Calculated properties

Task: estimate the r2SCAN meta-GGA result for orthorhombic GaZrSb (Fdd2, orthorhombic).
Answer: states at the Fermi level per eV per atom of its element (Zr 4d) 0.57, states at the Fermi level per eV per atom of its element (Ga 4s) 0.027, states at the Fermi level per eV per atom of its element (Ga 4p) 0.13, states at the Fermi level per eV per atom of its element (Sb 5s) 0.011 and states at the Fermi level per eV per atom of its element (Sb 5p) 0.15